{"formula": "fcc Fe", "sg": "Fm-3m, #225", "xc": "GGA-PBE", "remark": "not the ground state", "bulk modulus [GPa]": 212, "measured": "bulk modulus 127 GPa (fcc, zero-pressure term of linear pressure fit, synchrotron X-ray diffraction)"}
{"formula": "hexagonal diamond Si", "sg": "P63/mmc", "xc": "GGA-PBE", "bulk modulus [GPa]": 89, "measured": "Si (Fd-3m): bulk modulus 99.2 GPa"}
{"formula": "orthorhombic Mg7HgSe6Te2", "sg": "Amm2, #38", "xc": "PET-OMAD-S (machine-learned potential)", "bulk modulus [GPa]": 42}
{"formula": "cubic Ca3SiS", "sg": "Pm-3m, #221", "xc": "PET-OMAD-S (machine-learned potential)", "bulk modulus [GPa]": 45}
{"formula": "CrB-type ThPt", "xc": "MACE-MPA-0 (machine-learned potential)", "bulk modulus [GPa]": 115}
{"formula": "orthorhombic RuAsSb", "sg": "Pmn21, #31", "xc": "r²SCAN", "bulk modulus [GPa]": 143}
{"formula": "rhombohedral YGaN2", "sg": "R-3m, #166", "xc": "GGA-PBEsol", "bulk modulus [GPa]": 186}
{"formula": "LaZn3B", "sg": "Pm-3m", "case": "at 4 GPa", "xc": "PET-OMat-S (machine-learned potential)", "bulk modulus [GPa]": 85}